DFT results

Q: What does transition-state theory on rev-vdW-DF2//r2SCAN+rVV10 give for the reaction Mo(MeCp)(CO)2(NO) → Mo(MeCp)(CO)2* + NO* (Mo(MeCp)(CO)2(NO) = dicarbonyl(methylcyclopentadienyl)(nitrosyl)molybdenum) on bare TiN(100) (1.16 nm² cell, gas at 10 Pa) (remark: this method missed its lab check on sticking probabilities; a structure isn't fully relaxed; the product can fall back, so it assumes a further step that takes 1 s; with estimated vibrations)?
A: The log10 of the net rate per site in s⁻¹ at 150 °C, ignoring competing reactions is -12.1, the log10 of the net rate per site in s⁻¹ at 250 °C, ignoring competing reactions is -9.7, the log10 of the net rate per site in s⁻¹ at 350 °C, ignoring competing reactions is -8.1 and the log10 of the net rate per site in s⁻¹ at 450 °C, ignoring competing reactions is -7.9.

Q: What does optB88-vdW//rev-vdW-DF2 give for the elementary step MoF₄* → MoF₃* + F* on β-Mo₂N(001) (Mo/N termination) (remark: this method puts whole depositions too far uphill)?
A: The ΔE_rxn (species adsorbed separately) is 0.32 eV.

Task: estimate the transition-state theory on optB88-vdW//r2SCAN+rVV10 result for the reaction CHO2* → H* + CO2 at a full inhibitor layer of HCOOH (bound by HCOOH → CHO2* + ½ H2; 7.6 per nm²) on bare Ru(0001) slab (1.57 nm² cell) (remark: r2SCAN+rVV10 missed its lab check on layers' densities and losses; a higher saddle may lie on the way).
Answer: k_B T² d ln k_fwd/dT at 250 °C 0.96 eV, common logarithm of the forward-reaction rate coefficient in s⁻¹ at 250 °C 3.9 and log10 of the back-reaction rate constant in s⁻¹ at 250 °C 12.6

Task: estimate the HSE06 on r2SCAN geometries result for Fe substituting for Al at a c-type threading screw dislocation (TSD) in hexagonal aluminum nitride AlN [P6₃mc, no. 186] (Burgers vector [0001], line along [0001], lowest core structure found, one defect per 10.0 Å of line) (remark: the same calculation in r2SCAN missed its lab check in Si).
Answer: segregation energy to the dislocation with E_F at VBM + 1.8 eV, sign chosen so that positive means attraction 1.33 eV and segregation energy to the dislocation with E_F at VBM + 3.94 eV, sign chosen so that positive means attraction 1.89 eV

Task: estimate the transition-state theory on rev-vdW-DF2//r2SCAN+rVV10 result for the reaction O-H* + Hf(OtBu)4 → O-Hf(OtBu)3* + tBuOH (Hf(OtBu)4 = tetrakis(tert-butoxo)hafnium) at a full inhibitor layer of bis(dimethylamino)dimethylsilane (bound by SiMe2(NMe2)2 + H* → SiC4H12N* + C2H7N; 1.7 per nm²), less one molecule per cell, on OH-terminated amorphous HfO₂ (6.7 OH nm⁻²) (1.19 nm² cell, gas at 10 Pa) (remark: not checked against measurements; one patch of a glass that a learned potential made; with estimated vibrations).
Answer: log10 of the back-reaction rate constant in s⁻¹ at 250 °C 11.0 and base-10 logarithm of the reactive sticking coefficient, 250 °C -5.5

Q: What does r2SCAN with HSE06 band edges give for a platinum interstitial in ferroelectric orthorhombic ZrO₂ (remark: a lower state may be missing; spin-orbit coupling matters here, and is left out; less sure for a partly filled d or f shell; the host's gap may be too narrow)?
A: The (2+/0) thermodynamic transition level above the valence band edge is 2.93 eV and the (2+/0) thermodynamic transition level below the conduction band edge is 2.57 eV.

Q: What does harmonic transition-state theory on r2SCAN+rVV10//rev-vdW-DF2 give for the reaction Rh(C2H4)(Cp)* → Rh(Cp)* + C2H4* on Al/Rh-terminated RhAl(110) (remark: the same calculation in rev-vdW-DF2 missed its lab check on barriers; no saddle, as the path falls straight to the products)?
A: The log10 of the forward rate coefficient in s⁻¹ at 200 °C is 6.7, the log10 of the forward rate coefficient in s⁻¹ at 300 °C is 7.9, the log10 of the forward rate coefficient in s⁻¹ at 400 °C is 8.7 and the log10 of the reverse reaction rate per site in s⁻¹ at unit coverages and 300 °C is 2.6.

Q: What does LAK on r2SCAN geometries give for an O vacancy holding one H (charge 0; as H on metal; the missing O was bonded to 2 Ga and 1 Zn; nearest metals Ga at 1.8 Å, Ga at 2.0 Å, Zn at 2.3 Å, In at 3.4 Å and In at 3.9 Å) in low-density amorphous InGaZnO₄ (5.24 g/cm³) (remark: not checked against measurements; a learned potential made the glass; it may ionize in a larger cell; this form is never the stable one in HSE06)?
A: The rms width of the whole ESR spectrum from In, Ga and H hyperfine coupling is 173.4 mT, the rms EPR linewidth ΔB_rms (whole pattern, In, Ga and H hyperfine structure, top-contributing nucleus left out) is 18.4 mT and the unpaired-spin participation ratio relative to the cell size (about 170 atoms) is 0.024.

Q: What does RPBE on r2SCAN geometries give for W at an Ta site in a-Ru₅₀Ta₅₀ (mean over sites) (remark: not checked against measurements; a learned potential made the glass; only 2 sites gave a value)?
A: The substitutional energy with respect to bulk tungsten and bulk tantalum is 0.67 eV.

Q: What does r2SCAN+rVV10 give for a C atom (bonded to H, C and S, and to Si of the surface) of intact adsorbed thiophene on bare (010) surface of NiSi (space group Pnma, b < a and b < c) (coverage 0.89 per nm²) (remark: the thin slab distorts; the surface is metastable, as it has a lower form)?
A: The length of the C–H bond is 1.09 angstrom, the bonded C–C distance is 1.56 angstrom, the length of the C–S bond is 1.86 angstrom, the adsorbate–substrate bond distance d(C–Si) is 1.95 angstrom and the z coordinate relative to the highest non-hydrogen atom of the slab without adsorbate is 1.7 angstrom.

Task: estimate the r2SCAN+rVV10 result for P21/c Hf₀.₅Zr₀.₅O₂ co-doped with 3.12% Gd and 3.12% Sc on the cation sublattice, charge-compensated by vacancies on 1.56% of O sites (stress-free, one quasi-random Hf15Zr15GdScO63 cell) (remark: not checked against measurements).
Answer: shortest cell edge in the pseudocubic setting 5.126 angstrom, second-longest pseudocubic lattice parameter 5.217 angstrom and longest pseudocubic axis 5.275 angstrom

Q: What does r2SCAN+rVV10 give for HBr adsorbed on GaN(0001), with NH2 on three in four of the top Ga atoms and NH3 on the rest (coverage 0.95 per nm², reacted: split into Br (unbound) and H (on N), 1 Br-H bond opened) (remark: the slab has an unscreened polarization field)?
A: The shortest bond from adsorbate H to surface N is 1.05 angstrom and the smallest H-acceptor separation among surface-donated N-H···Br hydrogen bonds is 2.15 angstrom.